Calculated properties

When an O atom (bonded to 1 In and 2 Ga; 3.02 Å from the defect) at interstitial H (charge -1; as a hydroxyl; nearest metals Ga at 2.4 Å, Zn at 2.6 Å, In at 3.0 Å, Ga at 3.1 Å and Ga at 3.5 Å) in amorphous In-Ga-Zn oxide (In:Ga:Zn = 1:2:1) is calculated with LAK on r2SCAN geometries (remark: such values missed their lab check; a learned potential made the glass; it may ionize in a larger cell; metals trap two of the electrons, and in HSE06 such forms are almost never as stable as charge +1), the ¹⁷O quadrupolar coupling constant C_Q is 3.97 MHz.
When an O atom (bonded to 3 Ga at 1.83 to 2.00 Å) in amorphous indium-gallium oxide (1:5 In:Ga) (sample 7, generated by quenching, no defect introduced) is calculated with HSE06 on r2SCAN geometries (remark: such values missed their lab check; a learned potential made the glass), the ¹⁷O quadrupolar coupling constant C_Q is 4.91 MHz.
We ran HSE06 on r2SCAN geometries on an O atom (bonded to 1 Ga and 2 Zn at 1.85 to 1.92 Å) in amorphous gallium-zinc oxide (1:2 Ga:Zn) (sample 6, generated by quenching, no defect introduced) (remark: such values missed their lab check; a learned potential made the glass) and found that its ¹⁷O quadrupolar coupling constant C_Q is 4.73 MHz.
We ran r2SCAN on an O atom (of a hydroxyl; neighbours Zn at 2.05 Å (which has 4 O), Zn at 2.12 Å (4 O), In at 2.25 Å (6 O); H at 0.971 Å; 0.97 Å from the defect) at interstitial H (charge +1; as a hydroxyl; nearest metals Zn at 2.4 Å, Zn at 2.5 Å, In at 2.7 Å, In at 2.7 Å and Zn at 3.0 Å) in amorphous indium-zinc oxide (1:2 In:Zn) (remark: such values missed their lab check; a learned potential made the glass) and found that its ¹⁷O quadrupolar coupling constant C_Q is -5.77 MHz and its asymmetry η_Q of the quadrupole coupling tensor is 0.23.
When an O atom (bonded to 3 In; to 3 In and 1 Ga without the defect; 1.87 Å from the defect) at an O vacancy (charge +2; the missing O was bonded to 2 In and 2 Ga; nearest metals In at 1.8 Å, Ga at 2.1 Å, In at 2.2 Å, Ga at 2.6 Å and Ga at 3.4 Å) in amorphous indium-gallium oxide (2:1 In:Ga) is calculated with HSE06 on r2SCAN geometries (remark: such values missed their lab check; a learned potential made the glass; includes a lasting rearrangement of the glass), the ¹⁷O quadrupolar coupling constant C_Q is 4.76 MHz.
We ran r2SCAN on an O atom (bonded to 1 In and 2 Ga; 3.63 Å from the defect) at interstitial H (charge +1; as a hydroxyl; nearest metals Ga at 2.3 Å, Ga at 2.4 Å, In at 2.5 Å, Ga at 3.0 Å and In at 3.0 Å) in amorphous indium-gallium oxide (1:2 In:Ga) (remark: such values missed their lab check; a learned potential made the glass) and found that its ¹⁷O quadrupolar coupling constant C_Q is 4.68 MHz and its asymmetry η_Q of the quadrupole coupling tensor is 0.53.
When an O atom (neighbours Ga at 1.86 Å (which has 4 O), Ga at 1.87 Å (5 O), In at 2.17 Å (6 O); 2.9 Å from the defect) at an O vacancy holding one H (charge +1; as H on metal; the missing O was bonded to 1 In, 1 Ga and 1 Zn; nearest metals Zn at 1.8 Å, In at 2.0 Å, Ga at 2.5 Å, Ga at 3.3 Å and In at 3.7 Å) in amorphous InGaZnO4 generated with a cooling rate of 3 K/ps is calculated with HSE06 on r2SCAN geometries (remark: such values missed their lab check; a learned potential made the glass; the sign means little, as η is near 1), the ¹⁷O quadrupolar coupling constant C_Q is 4.29 MHz and the asymmetry η_Q of the quadrupole coupling tensor is 0.99.
We ran LAK on r2SCAN geometries on an O atom (bonded to 2 Ga and 1 Zn; to 2 Ga and 2 Zn without the defect; 2.70 Å from the defect) at interstitial H (charge -1; as a hydroxyl; nearest metals Zn at 2.4 Å, Ga at 2.4 Å, Ga at 2.6 Å, Ga at 2.8 Å and Zn at 3.1 Å) in amorphous mixed oxide of indium, gallium and zinc in the atomic proportions 1:3:6 (remark: such values missed their lab check; a learned potential made the glass; metals trap two of the electrons, and in HSE06 such forms are almost never as stable as charge +1) and found that its ¹⁷O quadrupolar coupling constant C_Q is 3.86 MHz.
We ran LAK on r2SCAN geometries on an O atom (bonded to 3 Ga; 3.33 Å from the defect) at interstitial H (charge -1; as a hydroxyl; nearest metals Ga at 2.5 Å, Zn at 2.6 Å, Ga at 2.7 Å, Zn at 2.8 Å and Ga at 3.0 Å) in amorphous gallium-zinc oxide (5:1 Ga:Zn) (remark: such values missed their lab check; a learned potential made the glass; metals trap two of the electrons) and found that its ¹⁷O quadrupolar coupling constant C_Q is 4.36 MHz.
When an O atom (bonded to 1 Ga and 2 Zn at 1.83 to 1.98 Å) (the higher in coupling of 2 such) in amorphous gallium-zinc oxide (1:5 Ga:Zn) (sample 5, generated by quenching, no defect introduced) is calculated with HSE06 on r2SCAN geometries (remark: such values missed their lab check; a learned potential made the glass; the sign means little, as η is near 1), the ¹⁷O quadrupolar coupling constant C_Q is 4.55 MHz.
When an O atom (bonded to 2 In and 1 Ga; 3.93 Å from the defect) at interstitial H (charge +1; as a hydroxyl; nearest metals Zn at 2.4 Å, Zn at 2.5 Å, Zn at 2.7 Å, Zn at 2.8 Å and Ga at 3.1 Å) in amorphous mixed oxide of indium, gallium and zinc in the atomic proportions 3:1:2 is calculated with HSE06 on r2SCAN geometries (remark: such values missed their lab check; a learned potential made the glass), the ¹⁷O quadrupolar coupling constant C_Q is 5.27 MHz.
We ran LAK on r2SCAN geometries on an O atom (bonded to 2 In and 1 Zn; 3.96 Å from the defect) at interstitial H (charge -1; as a hydroxyl; nearest metals Zn at 2.5 Å, Zn at 2.5 Å, Zn at 2.7 Å, Ga at 2.8 Å and In at 3.1 Å) in amorphous mixed oxide of indium, gallium and zinc in the atomic proportions 1:1:2 (remark: such values missed their lab check; a learned potential made the glass; it may ionize in a larger cell; metals trap two of the electrons, and in HSE06 such forms are almost never as stable as charge +1; includes a lasting rearrangement of the glass) and found that its ¹⁷O quadrupolar coupling constant C_Q is 3.50 MHz.
We ran r2SCAN on an O atom (bonded to 1 In and 2 Ga; 3.01 Å from the defect) at interstitial H (charge -1; as a hydroxyl; nearest metals Ga at 2.1 Å, Ga at 2.3 Å, In at 2.4 Å, Zn at 2.7 Å and Zn at 3.2 Å) in amorphous mixed oxide of indium, gallium and zinc in the atomic proportions 2:3:1 (remark: such values missed their lab check; a learned potential made the glass; the structure isn't a minimum in HSE06; metals trap two of the electrons, and in HSE06 such forms are almost never as stable as charge +1) and found that its ¹⁷O quadrupolar coupling constant C_Q is 5.93 MHz and its asymmetry η_Q of the quadrupole coupling tensor is 0.23.
When an O atom (bonded to 2 Ga and 1 Zn; 2.92 Å from the defect) at an O vacancy holding two H (charge 0; as two H on metals; the missing O was bonded to 2 Ga and 2 Zn; nearest metals Ga at 2.2 Å, Ga at 2.4 Å, Zn at 2.5 Å, Zn at 2.6 Å and Ga at 3.6 Å) in amorphous gallium-zinc oxide (2:1 Ga:Zn) is calculated with LAK on r2SCAN geometries (remark: such values missed their lab check; a learned potential made the glass), the ¹⁷O quadrupolar coupling constant C_Q is 3.27 MHz.
We ran r2SCAN on an O atom (bonded to 4 In at 2.09 to 2.31 Å) in amorphous indium-zinc oxide (1:1 In:Zn) (sample 5, generated by quenching, no defect introduced) (remark: such values missed their lab check; a learned potential made the glass) and found that its ¹⁷O quadrupolar coupling constant C_Q is -3.38 MHz and its asymmetry η_Q of the quadrupole coupling tensor is 0.86.
When an O atom (bonded to 4 Zn; 3.98 Å from the defect) at an O vacancy holding two H (charge +2; as one H on metal and a hydroxyl; the missing O was bonded to 2 In and 2 Zn; nearest metals Zn at 1.8 Å, In at 2.4 Å, In at 2.4 Å, Zn at 2.8 Å and Zn at 3.6 Å) in amorphous indium-zinc oxide (1:5 In:Zn) is calculated with LAK on r2SCAN geometries (remark: such values missed their lab check; a learned potential made the glass), the ¹⁷O quadrupolar coupling constant C_Q is 1.78 MHz.